{"formula": "HfZrO4", "sg": "Pc", "case": "N on O's site, polar orthorhombic phase, Hf and Zr in alternate (001) planes, charge +2, spin 1/2, on the O site with 2 Hf and 1 Zr at a mean 2.11 Å, about C1 symmetry, nucleus: O with 2 Hf at 2.12 to 2.28 Å and 2 Zr at 2.16 to 2.20 Å, 2.52 Å from the atom with the most spin", "xc": "hybrid DFT (HSE06)", "¹⁷O A_iso [MHz]": -5.37, "electron–nuclear dipolar coupling constant T for ¹⁷O (A∥ = A_iso + 2T) [MHz]": -2.48, "oxygen-17 quadrupole coupling constant (QCC) [MHz]": -1.51, "EFG asymmetry parameter η": 0.62, "spin density integrated over the atom's Voronoi cell [electrons]": 0.012, "net s-electron spin within the atom's projector augmented-wave sphere [electrons]": 0.001}
{"formula": "monoclinic HfO2", "sg": "P21/c", "case": "Si on Hf's site next to interstitial O, charge +1, spin 1/2, about C1 symmetry, nucleus: O with 3 Hf at 2.04 to 2.10 Å, 2.51 Å from the atom with the most spin", "xc": "hybrid DFT (HSE06)", "¹⁷O A_iso [MHz]": -2.87, "electron–nuclear dipolar coupling constant T for ¹⁷O (A∥ = A_iso + 2T) [MHz]": -4.03, "oxygen-17 quadrupole coupling constant (QCC) [MHz]": 2.48, "EFG asymmetry parameter η": 0.17, "spin density integrated over the atom's Voronoi cell [electrons]": 0.020, "net s-electron spin within the atom's projector augmented-wave sphere [electrons]": 0.001}
{"formula": "rutile GeO2", "sg": "P42/mnm", "case": "N on O's site, charge 0, spin 1/2, about C2v symmetry, nucleus: O with 3 Ge at 1.87 to 1.91 Å, 2.69 Å from the atom with the most spin, mean of 4 alike", "xc": "DD-PBE0 on HSE06 geometries", "¹⁷O A_iso [MHz]": -1.69, "electron–nuclear dipolar coupling constant T for ¹⁷O (A∥ = A_iso + 2T) [MHz]": -2.35, "oxygen-17 quadrupole coupling constant (QCC) [MHz]": 7.83, "spin density integrated over the atom's Voronoi cell [electrons]": 0.010}
{"formula": "α-Al2O3", "sg": "R-3c", "case": "F on O's site next to interstitial H, charge +1, spin 1/2, about C1 symmetry, nucleus: O with 4 Al at 1.87 to 1.97 Å and 1 H at 2.06 Å, 2.06 Å from the atom with the most spin", "xc": "r2SCAN on HSE06 geometries", "remark": "this charge is never the stable one; in a test radical the isotropic part was over 25% off the all-electron value", "¹⁷O A_iso [MHz]": -37.9, "electron–nuclear dipolar coupling constant T for ¹⁷O (A∥ = A_iso + 2T) [MHz]": -8.99}
{"formula": "hexagonal La2O3", "sg": "P-3m1", "case": "vacancy of O next to a vacancy of O, charge -3, spin 3/2, on the O site with 4 La at a mean 2.39 Å and the O site with 4 La at a mean 2.39 Å, about C2h symmetry, nucleus: O with 4 La at 2.34 to 2.44 Å, 4.65 Å from the atom with the most spin, mean of 4 alike", "xc": "PBEsol on HSE06 geometries", "remark": "the ground state is unsure", "¹⁷O A_iso [MHz]": -0.17, "electron–nuclear dipolar coupling constant T for ¹⁷O (A∥ = A_iso + 2T) [MHz]": -0.42, "spin density integrated over the atom's Voronoi cell [electrons]": 0.031}
{"formula": "baddeleyite (zirconium oxide)", "case": "substitutional Si impurity at the Zr site, charge -1, spin 1/2, about C1 symmetry, nucleus: O with 1 Si at 1.67 Å and 2 Zr at 2.12 to 2.20 Å, 1.67 Å from the atom with the most spin", "xc": "PBEsol on HSE06 geometries", "¹⁷O A_iso [MHz]": -47.5, "electron–nuclear dipolar coupling constant T for ¹⁷O (A∥ = A_iso + 2T) [MHz]": -8.87, "oxygen-17 quadrupole coupling constant (QCC) [MHz]": -2.62, "spin density integrated over the atom's Voronoi cell [electrons]": 0.057}
{"formula": "low quartz (silicon dioxide)", "case": "Li interstitial complexed with a vacant Si site, charge -2, spin 1/2, about C1 symmetry, nucleus: O with 1 Si at 1.60 Å and 1 Li at 1.89 Å, with the most spin", "xc": "PBEsol on HSE06 geometries", "remark": "HSE06, which gave the structure, may spread the hole too far", "¹⁷O A_iso [MHz]": -32.2, "electron–nuclear dipolar coupling constant T for ¹⁷O (A∥ = A_iso + 2T) [MHz]": -81.8, "oxygen-17 quadrupole coupling constant (QCC) [MHz]": -8.22, "spin density integrated over the atom's Voronoi cell [electrons]": 0.539}
{"formula": "wurtzite zinc(II) oxide", "sg": "P6_3mc", "case": "substitutional N impurity at the O site, charge +1, spin 1, about C1 symmetry, nucleus: O with 4 Zn at 1.96 to 1.99 Å, 3.12 Å from the atom with the most spin", "xc": "PBEsol on HSE06 geometries", "remark": "this charge is never the stable one", "¹⁷O A_iso [MHz]": -3.04, "electron–nuclear dipolar coupling constant T for ¹⁷O (A∥ = A_iso + 2T) [MHz]": -4.08, "oxygen-17 quadrupole coupling constant (QCC) [MHz]": -0.59, "spin density integrated over the atom's Voronoi cell [electrons]": 0.049}